Simulation summary

Crystal; Symmetry; Case; Method; Remark; Result
LaAu3GaAl; P2/m, monoclinic; -; PET-OMat-S (machine-learned potential); -; formation energy from the elements -0.6 eV per atom
TbCo6Ge6; P6/mmm, hexagonal; -; DFT (PBE); -; "length of lattice vector a 5.106 Å; c 7.852 Å"
InGaAlN3; Imm2; +3.6% biaxial strain in the (001) plane; DFT (PBEsol); -; effective mass of electrons 0.14 m0
ZrMo3Te8; Pm, monoclinic; -; vdW-DF-cx; -; electronic DOS in a window of about ±0.4 eV centered on the Fermi energy 0.531 states/eV per atom
Pt2CuAl2; P3m1, trigonal; -; r2SCAN meta-GGA; -; cell volume per atom 16 Å3/atom
CaPbTi2O6; P4/mmm, tetragonal; -; MACE-MPA-0 (machine-learned potential); -; formation energy from the elements -2.8 eV per atom
Sb2SiWO8; Pm, monoclinic; -; DFT-LDA; -; computed band gap 1.8 eV
HfTiV2N4; P2/m; -; GFN1-xTB (tight binding); doubtful: it relaxed to a cell whose proportions differ from the given one's by over 8%; "Voigt–Reuss–Hill shear modulus 101.2 GPa; Young's modulus E in the Hill approximation 261.1 GPa; ν (Hill average) 0.290; longitudinal sound velocity v_l (polycrystalline) 6.067 km/s; transverse sound velocity v_t of the polycrystalline aggregate 3.299 km/s; Debye temperature from elastic constants 535.2 K"
NbCo6Ge6; P6/mmm, hexagonal; -; MACE-MPA-0 (machine-learned potential); -; cell volume per atom 13 Å3/atom
Pd2Ge; P63/mmc; at 12 GPa; r2SCAN meta-GGA; -; computed band gap 0.0 eV
Si5GeN8; Pm; -2.4% uniaxial strain along [010]; GFN1-xTB (tight binding); -; "hole eff. mass (directional harmonic avg.) 1.911 m0; strain energy E_s 6.758 meV per atom; uniaxial stress σ (positive in tension) -7.863 GPa"
iron diantimonide; Pnnm, orthorhombic; relaxed from Pnn2; DFT-LDA; doubtful; electronic DOS in a window of about ±0.2 eV centered on the Fermi energy 0.596 states/eV per atom